reaction Ru(dmbd)(CO)3(g) + 6 AlH3(N(CH3)3)(g) → RuAl6(s) + dmbd(g) + 6 N(CH3)3(g) + 3 CO(g) + 9 H2(g), dmbd: 2,3-dimethylbutadiene by optB88-vdW//rev-vdW-DF2 (remark: this method missed its lab check, putting depositions too far uphill) => electronic energy of reaction 1.79 eV, Gibbs free energy of reaction at 200 °C and 1 bar partial pressure of each gas -5.92 eV, Gibbs free energy of reaction at 300 °C and 1 bar partial pressure of each gas -7.41 eV, Gibbs free energy of reaction at 400 °C and 1 bar partial pressure of each gas -8.90 eV
reaction Ru(dmbd)(CO)3(g) + H2(g) → Ru(s) + 3 C2H4(g) + 3 CO(g), dmbd: 2,3-dimethylbutadiene by optB88-vdW//rev-vdW-DF2 (remark: this method missed its lab check, putting depositions too far uphill) => electronic energy of reaction 3.98 eV, Gibbs free energy of reaction at 200 °C and 1 bar partial pressure of each gas 0.77 eV, Gibbs free energy of reaction at 300 °C and 1 bar partial pressure of each gas 0.15 eV, Gibbs free energy of reaction at 400 °C and 1 bar partial pressure of each gas -0.47 eV
reaction 3 Al(CH3CH(CH2)CH3)3(g) + 1/3 [CuCl]3(g) → CuAl2(s) + Al(CH3CH(CH2)CH3)2Cl(g) + 7 CH3C(CH2)CH3(g) + 7/2 H2(g) by rev-vdW-DF2 (remark: this method missed its lab check, putting depositions too far uphill) => electronic energy of reaction 2.92 eV, Gibbs free energy of reaction at 200 °C and 1 bar partial pressure of each gas -3.82 eV, Gibbs free energy of reaction at 300 °C and 1 bar partial pressure of each gas -5.01 eV, Gibbs free energy of reaction at 400 °C and 1 bar partial pressure of each gas -6.21 eV
reaction Ru(acac)3(g) + SiH3N(CH3)2(g) → RuSi(s) + 6/5 CH2CCCCH2(g) + CH3NCH2(g) + 3 CH3CHO(g) + 3 CO(g) + 41/10 H2(g), acac: acetylacetonate by RPBE//rev-vdW-DF2 (remark: this method missed its lab check, putting depositions too far uphill) => electronic energy of reaction 7.57 eV, Gibbs free energy of reaction at 200 °C and 1 bar partial pressure of each gas -1.28 eV, Gibbs free energy of reaction at 300 °C and 1 bar partial pressure of each gas -2.85 eV, Gibbs free energy of reaction at 400 °C and 1 bar partial pressure of each gas -4.42 eV
gas-to-solid reaction forming one Rh(s) from RhF6(g) and 3/2 CH3OH(g), with 3/2 CO(g) and 6 HF(g) as by-products by RPBE//rev-vdW-DF2 (remark: this method missed its lab check, putting depositions too far uphill) => electronic energy of reaction -5.21 eV, Gibbs free energy of reaction at 200 °C and 1 bar partial pressure of each gas -8.84 eV, Gibbs free energy of reaction at 300 °C and 1 bar partial pressure of each gas -9.54 eV, Gibbs free energy of reaction at 400 °C and 1 bar partial pressure of each gas -10.24 eV
net ALD reaction TiCl4(g) + 7/6 Al(CH3)3(g) → TiAl(s) + 7/2 CH3Cl(g) + 1/6 AlCl3(g) by rev-vdW-DF2 (remark: this method missed its lab check, putting depositions too far uphill) => electronic energy of reaction 4.09 eV, Gibbs free energy of reaction at 200 °C and 1 bar partial pressure of each gas 3.56 eV, Gibbs free energy of reaction at 300 °C and 1 bar partial pressure of each gas 3.44 eV, Gibbs free energy of reaction at 400 °C and 1 bar partial pressure of each gas 3.33 eV
reaction 3 MoO2F2(g) + 4 CO(g) → Mo(s) + 2 MoOF3(g) + 4 CO2(g) by rev-vdW-DF2 (remark: this method missed its lab check, putting depositions too far uphill) => electronic energy of reaction -1.66 eV, Gibbs free energy of reaction at 200 °C and 1 bar partial pressure of each gas -0.60 eV, Gibbs free energy of reaction at 300 °C and 1 bar partial pressure of each gas -0.44 eV, Gibbs free energy of reaction at 400 °C and 1 bar partial pressure of each gas -0.28 eV
reaction 11/2 AlH3(N(CH3)3)(g) + TaCl5(g) → Al3Ta(s) + 5/2 AlHCl2(g) + 11/2 N(CH3)3(g) + 7 H2(g) by optB88-vdW//rev-vdW-DF2 (remark: this method missed its lab check, putting depositions too far uphill) => electronic energy of reaction -0.50 eV, Gibbs free energy of reaction at 200 °C and 1 bar partial pressure of each gas -5.95 eV, Gibbs free energy of reaction at 300 °C and 1 bar partial pressure of each gas -7.00 eV, Gibbs free energy of reaction at 400 °C and 1 bar partial pressure of each gas -8.06 eV